r²SCAN predicts that the recoil ejection of Cl from the surface of initially bare Cu(100), then modified (added Cl: 1.0 per nm²) (kick along the outward normal to the Cl atom, which has 4 Cl-Cu bonds to the surface and is outermost, 1.01 nm² cell at 0 K) has a mean length of its Cl-Cu bonds to the surface (before the kick) of 2.46 Å, a Bader charge of the kicked Cl (before the kick) of -0.58 e and a mean Bader charge of the Cu bonded to it (before the kick) of 0.12 e.